First-principles data

We ran r²SCAN with spin-orbit coupling on Cd4TeSe2S (No. 121) and found that its r2SCAN valence-band split-off energy is 0.425 eV, its valence-band-edge spin splitting calculated with r²SCAN is 0.000 meV, its r2SCAN k-linear spin-splitting coefficient at the VBM is 0.02 eV Å, its Rashba-like share of the spin pattern at the top of the valence band (r2SCAN meta-GGA) is 0.00 % and its CBM spin splitting (r2SCAN) is 0.000 meV.
We ran r²SCAN with spin-orbit coupling on MgHg3S4 (magnesium mercury sulfide) (No. 215) and found that its r2SCAN valence-band split-off energy is 0.042 eV, its valence-band-edge spin splitting calculated with r²SCAN is 0.000 meV, its r2SCAN k-linear spin-splitting coefficient at the VBM is 0.00 eV Å, its Rashba-like share of the spin pattern at the top of the valence band (r2SCAN meta-GGA) is 0.00 % and its CBM spin splitting (r2SCAN) is 0.000 meV.
We ran r²SCAN with spin-orbit coupling on Ga2SiTe (No. 122) and found that its r2SCAN valence-band split-off energy is 0.434 eV, its valence-band-edge spin splitting calculated with r²SCAN is 0.000 meV, its r2SCAN k-linear spin-splitting coefficient at the VBM is 0.05 eV Å, its Rashba-like share of the spin pattern at the top of the valence band (r2SCAN meta-GGA) is 0.00 % and its CBM spin splitting (r2SCAN) is 0.000 meV.
When AgCd2AlTe4 (silver cadmium aluminum telluride) (No. 121) is calculated with r²SCAN with spin-orbit coupling, the r2SCAN valence-band split-off energy is 0.708 eV, the valence-band-edge spin splitting calculated with r²SCAN is 12 meV, the r2SCAN k-linear spin-splitting coefficient at the VBM is 0.28 eV Å, the Rashba-like share of the spin pattern at the top of the valence band (r2SCAN meta-GGA) is 0.00 % and the proportion of spin along one axis at the top of the valence band (r2SCAN meta-GGA) is 50 %.
When CuAu-I ordered InGaAs2 is calculated with r²SCAN with spin-orbit coupling, the r2SCAN valence-band split-off energy is 0.336 eV, the valence-band-edge spin splitting calculated with r²SCAN is 0.000 meV, the r2SCAN k-linear spin-splitting coefficient at the VBM is 0.06 eV Å, the Rashba-like share of the spin pattern at the top of the valence band (r2SCAN meta-GGA) is 0.00 % and the CBM spin splitting (r2SCAN) is 0.000 meV.
We ran r²SCAN with spin-orbit coupling on sulvanite-type copper tantalum telluride and found that its r2SCAN valence-band split-off energy is 0.264 eV, its valence-band-edge spin splitting calculated with r²SCAN is 0.000 meV, its CBM spin splitting (r2SCAN) is 44 meV, its r2SCAN k-linear spin-splitting coefficient at the CBM is 0.50 eV Å and its r2SCAN Rashba fraction of the CBM spin texture is 0.00 %.
When AgCuCdSiTe4 (I-4) is calculated with r²SCAN with spin-orbit coupling, the r2SCAN valence-band split-off energy is 0.533 eV, the valence-band-edge spin splitting calculated with r²SCAN is 0.000 meV, the r2SCAN k-linear spin-splitting coefficient at the VBM is 0.21 eV Å, the Rashba-like share of the spin pattern at the top of the valence band (r2SCAN meta-GGA) is 0.00 % and the CBM spin splitting (r2SCAN) is 0.000 meV.
When HgCd3Te4 (mercury cadmium telluride) (No. 215) is calculated with r²SCAN with spin-orbit coupling, the r2SCAN valence-band split-off energy is 0.814 eV, the valence-band-edge spin splitting calculated with r²SCAN is 0.000 meV, the CBM spin splitting (r2SCAN) is 0.000 meV, the r2SCAN k-linear spin-splitting coefficient at the CBM is 0.00 eV Å and the r2SCAN Rashba fraction of the CBM spin texture is 0.00 %.